Crystal  Symmetry  System  Functional  Remark  Result
ZrAuGe2  P4/mmm  -  OFR2  -  DOS near E_F (about ±0.2 eV) 0.393 states/eV per atom
AuMgTiZn  F-43m  -  MS2  -  DOS near E_F (about ±0.2 eV) 0.477 states/eV per atom; avg. Fermi velocity v_F 4.302 10⁵ m/s
Co7Al  Fm-3m  -  DFT (PBEsol)  -  DOS near E_F (about ±0.2 eV) 1.319 states/eV per atom; spin polarization around the Fermi energy -62.16 %; maximum local spin moment 1.467 Bohr magnetons
AgCuGeTe4Zn  I-4  -0.75% (001) biaxial strain  DFT (r2SCAN)  -  DOS near E_F (about ±0.2 eV) 0.065 states/eV per atom; E_strained − E_unstrained 0.592 meV per atom; average in-plane stress (σ_xx + σ_yy)/2 (tensile > 0) -0.441 GPa
KSmTe2  R-3m  -  BEEF-vdW  -  DOS near E_F (about ±0.2 eV) 1.837 states/eV per atom; avg. Fermi velocity v_F 0.640 10⁵ m/s; spin polarization around the Fermi energy 88.50 %; maximum local spin moment 5.322 Bohr magnetons
CuIn4Ni2  I4/mmm  -  DFT (LDA)  doubtful  DOS near E_F (about ±0.2 eV) 0.364 states/eV per atom
Ru5Ta  P4/mmm  -  WC  -  DOS near E_F (about ±0.2 eV) 0.989 states/eV per atom
SrAuZnSi2  I-4m2  -  HSE12s  -  DOS near E_F (about ±0.2 eV) 0.187 states/eV per atom; shear modulus (VRH average) 55.00 GPa; Hill-averaged Young's modulus 134.5 GPa; single-crystal elastic constant C11 149.1 GPa; single-crystal elastic constant C12 34.02 GPa; single-crystal elastic constant C13 50.04 GPa